We ran transition-state theory on r2SCAN+rVV10 on the reaction Si-Si + HF → Si-F + H-Si of one molecule with one Si-Si bond in amorphous SiOₓ with x = 1.5 (modelled as Si44O66) (at one 2.33 Å bond picked for a low transition state, with the attacked Si bonded to 2 O and 2 Si, and the leaving Si to 2 O and 2 Si at angles of 101°, 111° and 122° to the bond) (remark: not checked against measurements; the glass is a bond-switching model; may be several orders of magnitude too high; the highest of 2 saddles; no tunnelling or back reaction) and found that its log10 of the rate constant in s⁻¹ (once the molecule is beside the bond, 25 °C) is -2.1 and its log10 of the rate per bond in s⁻¹ (in equilibrium with the gas at 1 bar, 25 °C) is -2.4.
When one H2O molecule in amorphous Si₃₆F₈O₆₈ representing fluorosilicate glass (SiOF) with 7 at.% F (solute at rest in its lowest-energy site in one amorphous cell, centred 2.54 Å from the nearest atom of the solute-free host, minimum solute–host separation r(H–F) = 2.00 Å) is calculated with r2SCAN+rVV10 (remark: the glass is a bond-switching model), the harmonic wavenumber of the guest with the glass held still (7th highest mode) is 210 cm-1, the harmonic wavenumber of the guest with the glass held still (8th highest mode) is 130 cm-1 and the harmonic wavenumber of the guest with the glass held still (9th highest mode) is 100 cm-1.
When the initial uptake of bis(cyclopentadienyl)cobalt with no inhibitor on model native CuO_x surface (Cu₂O(100), 5.6 bridge-bonded OH per nm²) relative to an amorphous SiO₂ surface (4.1 OH per nm²) (precursor pressure of 10 Pa) is calculated with transition-state theory on optB88-vdW//r2SCAN+rVV10 (no better than guessing on published processes) (remark: r2SCAN+rVV10 missed its lab check on sticking probabilities; first steps on ideal surfaces, not a film's selectivity; one patch of a glass that a learned potential made; the slab has a lower form; this approach missed its lab check on selectivity), the log10 of the uptake rate on oxidised Cu over that on SiO2 (150 °C) is -3.5, the log10 of the uptake rate on oxidised Cu over that on SiO2 (250 °C) is -4.0 and the log10 of the uptake rate on oxidised Cu over that on SiO2 (350 °C) is -4.3.
When the reaction Al(CH3)2Cl* → Al(CH3)2* + Cl* on Al-terminated θ-CuAl2(001) precovered with 2.2 acac per nm² (1.83 nm² cell, acac: acetylacetonate) is calculated with r2SCAN+rVV10//rev-vdW-DF2 (remark: the same calculation in rev-vdW-DF2 missed its lab check on clean surfaces' barriers; the layer has a lower arrangement that the search missed; the saddle has no imaginary mode on a rigid slab; the surface itself rearranges; any barrier to entering the layer is left out), the energy of the transition state relative to the gas-phase reactant is -0.78 eV.